Calculations on C<sub>6</sub>H<sub>6</sub>-precovered Mo(110) (1.7 C<sub>6</sub>H<sub>6</sub> per nm²) with adsorbed NO (1.75 nm² cell) with rev-vdW-DF2 yield a shortest N–Mo bond length between adsorbate and surface of 1.99 angstrom, a shortest O–Mo bond length between adsorbate and surface of 2.07 angstrom and a N–O bond distance in the adsorbate of 1.47 angstrom.